Simulation summary

Q: What does r2SCAN+rVV10 give for molybdenum(III) fluoride (MoF3) [No. 167]?
A: The shear modulus is 19 GPa and the Young's modulus is 49 GPa.

Task: estimate the r2SCAN result for Ge3 Mo1 Ti4 [No. 182].
Answer: shear modulus 74 GPa and Young's modulus 191 GPa

Q: What does r2SCAN+rVV10 give for Mg2 S1 Se1 [No. 115]?
A: The shear modulus is 19 GPa and the Young's modulus is 51 GPa.

Q: What does r2SCAN give for La2Mg5Ag5 [Pmmm]?
A: The shear modulus is 25 GPa and the Young's modulus is 66 GPa.

Task: estimate the r2SCAN result for Ag1 Hf2 N1 [No. 194].
Answer: shear modulus 63 GPa and Young's modulus 167 GPa

Q: What does PBEsol give for Ge1 O8 Ru3 [No. 71]?
A: The shear modulus is 108 GPa and the Young's modulus is 286 GPa.

Task: estimate the r2SCAN result for scandium tellurate (Sc2TeO6) [No. 136].
Answer: shear modulus 96 GPa and Young's modulus 247 GPa

Q: What does r2SCAN give for α-molybdenum digermanide?
A: The shear modulus is 125 GPa and the Young's modulus is 301 GPa.